Calculated properties

Calculations on substitutional tin on the gallium site (site 1 of 2) in InGa2Bi3 (P3m1) (12.5% Sn-doped) with PBE yield a lattice constant a of 4.692 Å, a lattice constant c of 11.52 Å, a mean distance from the doped site to its 4 nearest neighbours of 2.992 Å and a change in volume per atom of 2.300 %. With PBE, we obtain for ZrTaC2(1 1 0) surface (P4/mmm) (4.6 Å thick film) a density of states within about 0.2 eV of the Fermi level of 0.312 states/eV per atom.